## rhombohedral Cs3Al2F9 (R-3m)
HSE06 results
computed band gap: 8.10 eV

## hexagonal KBeSb (P63/mmc)
r2SCAN+rVV10 results
computed band gap: 1.03 eV

## tetragonal Cs2NiAs2 (P4/mmm)
r2SCAN results
computed band gap: 0.00 eV

## monoclinic MgBe2TeO6 (Pc)
r2SCAN results
computed band gap: 3.69 eV

## AcAlCl6 (Cc)
r2SCAN+rVV10 results
computed band gap: 5.72 eV

## orthorhombic BiFeO3 (Pcca)
HSE06 results
computed band gap: 3.42 eV

## G-type La2Si2O7
r2SCAN results
computed band gap: 5.54 eV

## Li2Ca3Sb4 (P21/c)
HSE06 results
computed band gap: 0.64 eV

## trigonal CsCu3S2 (P-3m1)
HSEsol results
computed band gap: 2.61 eV

## tetragonal NaCdSb (P4/nmm)
r2SCAN results
computed band gap: 0.47 eV

## cubic Sr3CTe (Pm-3m)
r2SCAN+rVV10 results
computed band gap: 0.00 eV

## orthorhombic CaCl2 (Pnnm)
DD-r2SCANH results
computed band gap: 9.10 eV
experimental value: band gap = 10.5 eV (single crystal, XPS and quantum yield)

## PbPtF6 (R-3m)
an optimally tuned hybrid with spin-orbit coupling results
computed band gap: 5.41 eV

## monoclinic MnGeTe3 (Cc)
r2SCAN+rVV10 results
computed band gap: 0.48 eV

## tetragonal HgZn(SeCN)4 (I-4)
HSE06 results
computed band gap: 3.30 eV

## orthorhombic TlNbWO6 (Ima2)
HSE06 results
computed band gap: 4.46 eV

## monoclinic Li3AcI6 (C2)
HSE06 results
computed band gap: 4.39 eV

## I-Cu2WSe4
r2SCAN+rVV10 results
computed band gap: 1.39 eV

## tetragonal LiGeBO4 (I-4)
HSE06 results
computed band gap: 6.81 eV

## alpha-MnTe
HSE06+D3 results
computed band gap: 1.27 eV
experimental value: band gap = 1.3 eV (approximate)

## monoclinic LuZrTaO6 (Cm)
HSE06 results
computed band gap: 5.05 eV

## AlTeI7 (Pc)
r2SCAN+D4 results
computed band gap: 2.00 eV

## cubic PbCO3 (P213)
HSE06 results
computed band gap: 5.48 eV
experimental value: PbCO3 (Pnma): band gap = 4.4 eV

## AgAuF4 (I4/mcm)
r2SCAN+rVV10 results
computed band gap: 1.16 eV